First-principles data

Q: What does LAK on r²SCAN geometries give for an O atom (bonded to 1 In and 2 Ga; 2.76 Å from the defect) at interstitial H (charge -1; as H on metal; nearest metals In at 1.8 Å, Ga at 2.7 Å, Zn at 2.9 Å, Ga at 2.9 Å and In at 2.9 Å) in a-InGaZnO₄ cooled at a rate of 3 × 10¹² K/s (remark: such values missed their lab check; a learned potential made the glass; usually not the lowest form at this charge; includes a lasting rearrangement of the glass)?
A: The quadrupole coupling C_Q of ¹⁷O is 4.67 MHz.